DFT results

Crystal	System	Functional	Remark	Ru Bader charge (ground state) [e]	Atoms-in-molecules (AIM) charge on Ru with the core vacancy present and its charge counted [e]
clean Ru(0001)	surface Ru atom (bonded to 9 Ru, and to Cl and Al of the adsorbate; level with the adsorbate-free surface's top heavy atom; one of 2 alike) beside intact adsorbed AlCl3, θ = 0.99 nm⁻²	r2SCAN on r2SCAN+rVV10 geometries	at best metastable, as a reacted form is lower	0.05	-0.23